thermal (plasma-free) ALD of Mo on the (111) face of molybdenum with each Mo((CH₃)₃CN)2(N(CH₃)₂)2 dose followed by a dose of N₂H₄ (doses: 10 Pa for 2 s then 100 Pa for 10 s, with 5 s purges) was studied in a mean-field microkinetic model on optB88-vdW//rev-vdW-DF2 (worse than guessing on published processes) (remark: this model missed its lab check; the model has no sink for the precursor's carbon, so any that stays limits growth; saturation is unsure, as dense layers rebuild the surface; no growth of Mo, with solid C favoured; that may be false, as this functional puts deposition too far uphill), where its net Mo deposition per ALD cycle at 100 °C equals 0.00 atoms/nm² and its net Mo deposition per ALD cycle at 200 °C equals 0.00 atoms/nm².